Computed values

We ran r²SCAN+rVV10 on Tl2HgNpI6 [No. 146] and found that its valence band effective density of states N_v at 300 K is 2.1e+19 cm^-3, its energy separation to the next valence band of the same spin is 0.14 eV and its absolute energy difference between the majority- and minority-spin VBMs is 0.12 eV.
We ran r2SCAN on Ti2Nb3B6 [No. 65] and found that its average interband ε₂ between 800 and 2500 nm is 38.